ordered Mg3PdAl0.5Ga0.5 in Pmm2, -1% axial strain in the [010] direction by DFT-r2SCAN → electronic DOS in a window of about ±0.2 eV centered on the Fermi energy 0.349 states/eV per atom, tension-positive uniaxial stress -0.580 GPa
Ba4CaTe5 in R-3m, +3% biaxial strain in the (0001) plane by DFT-PBEsol → total energy per atom referenced to zero strain 9.943 meV atom⁻¹, avg. in-plane stress (+ = tension) 1.328 GPa
Sr4SnGeO8 in Cmmm by rigid-ion Morse (force field) → bulk modulus K 121 GPa
As2Np in Cmce by DFT-PBEsol → net magnetization 1.20 μB/atom
ordered Hf1.5Zr2.5C2SO in Pm by DFT-PBEsol → formation energy from the elements -1.64 eV/atom
rock-salt AgCl by DFT-r2SCAN → Hill-averaged shear modulus G_H 8.11 GPa, Hill-averaged Young's modulus 23.11 GPa, elastic stiffness coefficient c11 70.32 GPa, elastic stiffness coefficient c12 41.13 GPa, elastic stiffness coefficient c44 5.36 GPa [measured: shear modulus = 7.1 GPa, Young's modulus = 20 GPa, C11 = 60 GPa (NaCl structure), C12 = 36.4 GPa (rock-salt, single crystal, 300 K), C44 = 6.3 GPa (NaCl type, single crystal, 298 K)]
Rh4CuAl3 in R-3m, +1% uniaxial strain along [1-100] by DFT-r2SCAN → length of lattice vector c 20.54 Å, D_calc 8.799 g cm⁻³, average distance from each atom to its closest neighbor 2.545 Å, d_min(Al–first shell) 2.527 Å, longest Al bond length in the first coordination shell 3.015 Å, avg. transverse strain ε_T -0.277 %
CeIn3Sc2 in P4/mmm by DFT (LDA) → electronic DOS in a window of about ±0.2 eV centered on the Fermi energy 1.619 states/eV per atom
Al2PdPtSc4 in Pmm2 by DFT-PBEsol → volume 18.9 A^3/atom
MgLi2SiTe4 in I-42m by TASK → directional harmonic mean hole mass ⟨1/m_h*⟩⁻¹ 1.060 m_e
AlTaO4 in P21/c by DFT-PBEsol → calculated band gap 3.58 eV
Ba3Bi4Sc2 in C2/m by GW (G0W0@PBE) → calculated band gap 1.09 eV
CrMo8 in I4/mmm, ε_biax = +2% in the (001) plane by PBEsol+SOC → calculated band gap 0.00 eV
Sn2HfS4Se2 in C2/m, on the lattice of Sn2PtS4Se2 by DFT (LDA) → electronic DOS in a window of about ±0.2 eV centered on the Fermi energy 0.097 states/eV per atom
AsInO3 in Pnma by GAM → formation energy from the elements -1.24 eV/atom
O2Sr in I4/mmm, -2% axial strain in the [100] direction by r2SCANh → calculated band gap 4.31 eV
C6Cs2N6Pt in P-31m by DFT (LDA) → calculated min. direct gap 5.782 eV
B19 PdTi, -3.6% axial strain in the [100] direction by rSCAN → electronic DOS in a window of about ±0.2 eV centered on the Fermi energy 1.028 states/eV per atom, average v_F 3.127 10⁵ m/s
AlNi6Ti in Pmm2, with the lattice vectors of TiCu6Al by DFT-HSE06 → calculated band gap 0.00 eV
CoCuNb in P63/mmc by DFT-r2SCAN → D_calc 9.041 g cm⁻³, average distance from each atom to its closest neighbor 2.461 Å, cell parameter a 4.308 Å, length of lattice vector c 4.923 Å, mean distance between the copper site and the 14 closest atoms 2.730 Å
NPbScTi in P-3m1 by DFT-PBEsol → frequency of the lowest Γ-point optical mode (negative values denote imaginary frequencies) 43.27 1/cm
Y5CSe4 in I4/m by DFT-r2SCAN → volume 22.6 A^3/atom
FeO4Si4 in Cmmm by r2SCAN+rVV10 → D_calc 3.679 g cm⁻³, average distance from each atom to its closest neighbor 1.788 Å, cell parameter a 6.950 Å, unit-cell parameter b 10.96 Å, length of lattice vector c 2.753 Å, mean distance between the Si site and its first-shell neighbors 1.742 Å
CoCuSb3 in P63mc by MACE-MPA-0 (machine-learned potential) → bulk modulus K 86 GPa